Calculated properties

When Sn₂Ge₈Se₃S₃Te₄ in #38 is calculated with DFT-LDA (remark: doubtful: it includes the strain energy of another functional's geometry), the energy of mixing from SnGe4Se3Te2 and SnGe4S3Te2 in the I4mm structure is 3.004 meV/atom.
When the neutral hydrogen interstitial (Hᵢ) in aureolin (CoK₃N₆O₁₂) (calculated in a cell of 44 atoms) is calculated with GGA-PBEsol, the calculated widest gap near the Fermi level is 1.625 eV and the calculated gap between filled and empty levels is 0.752 eV.
When a (110) thin film of TcCs₂Br₆ (≈11-Å-thick layer with the outermost Br substituted by I, indices in the ordered crystal's lattice basis) is calculated with HSE (remark: doubtful: the cells may be in different spin or electronic states, so their differences needn't come from the stated change), the density of states within about 0.2 eV of the Fermi level is 0.444 states/eV per atom.
When a (101)-oriented surface of RuCaP in #129 (t_film = 10.4 Å) is calculated with AM05 (remark: doubtful: the cells may differ in a second way, such as a distortion that only some of them made, so their differences needn't come from the stated change), the work function is 2.5 eV.